crystal  space group  case  method  remark  result
tetragonal TiMoCo6  P4/mmm  keeping the TiMoRu6 lattice  PBEsol  doubtful  calculated bandgap 0.00 eV
orthorhombic Pd2Cd5Au  Cmmm  -  LDA  -  ΔH_f -0.26 eV per atom
monoclinic GaCl  C2/m  applied [100]–[010] shear of +1.2%  rVV10  doubtful: it relaxed to a cell whose proportions differ from the given one's by over 8%  calculated bandgap 0.00 eV
trigonal NaSrScF6  P312  -  LDA  -  cell volume per atom 14.6 Å^3/atom